Computed values

Q: What does HSE06 give for a vacant Ge site near the boundary between SiO<sub>2</sub> and a Ge(001) substrate (3.4 Å on the Ge side of interface 1, site bonded to 4 Ge atoms) (remark: one site in one model; a nearby site is lower; a lower state of another sort isn't counted; not converged with the cell's size; this method missed its lab check)?
A: The effective correlation energy U (charge 0) is 0.16 eV and the effective correlation energy U (charge -1) is 0.24 eV.

Task: estimate the r2SCAN result for 4H-SiC (P63mc) with Al on 0.781% of the C sites (3.8×10²⁰ cm⁻³) (periodic array of neutral dopants, site beside 4 Si (quasi-cubic), at the undoped r2SCAN lattice, site symmetry 3m, no spin-orbit coupling) (remark: not checked against measurements; another form is close in energy, and other methods may prefer it).
Answer: share of the conduction band edge on Al 0.6 % and spin splitting of the conduction band edge (minority minus majority) 0.007 eV